Compound; Functional; Remark; Result
glassy Se0.5Sb0.35Ge0.15; r2SCAN with HSE06's shift; "a learned potential made the glass; this method failed a lab check: Tauc gap, between like materials"; calculated Tauc bandgap Eg 0.884 eV
glassy Se0.71Ge0.16Sb0.13; r2SCAN with HSE06's shift; a learned potential made the glass; index of refraction (n) for 1550 nm light 2.702
glassy Ta0.53La0.38Ti0.09O2.08; r2SCAN+rVV10; a learned potential made the glass; "mass per unit volume 7.043 g/cm³; Young's modulus E 87.2 GPa; mean cationic coordination number ⟨CN⟩ 6.37; average bond length 2.210 Å; formation energy -3.37 eV/atom"
glassy Sn0.8Si0.12Al0.08Ox; r2SCAN+rVV10; a learned potential made the glass; "mass per unit volume 5.954 g/cm³; Young's modulus E 123 GPa; mean cationic coordination number ⟨CN⟩ 5.62; average bond length 2.016 Å; formation energy -1.96 eV/atom"
glassy Sr0.49Ti0.44Ta0.07O1.54; DFT (r2SCAN); a learned potential made the glass; static dielectric constant 16.3
glassy As0.46Se0.34Ge0.2; r2SCAN+rVV10; a learned potential made the glass; "mass per unit volume 4.594 g/cm³; Young's modulus E 24.2 GPa; mean number of nearest neighbours 2.86; average bond length 2.448 Å; formation energy -0.0298 eV/atom"
glassy Se0.44Ge0.36Sb0.15S0.05; r2SCAN+rVV10; a learned potential made the glass; "mass per unit volume 4.838 g/cm³; Young's modulus E 25.6 GPa; mean number of nearest neighbours 2.89; average bond length 2.514 Å; formation energy -0.116 eV/atom"
amorphous Si73B27 oxide; r2SCAN+rVV10; a learned potential made the glass; "mass per unit volume 2.086 g/cm³; Young's modulus E 47.4 GPa; mean cationic coordination number ⟨CN⟩ 3.72; average bond length 1.565 Å; formation energy -2.85 eV/atom"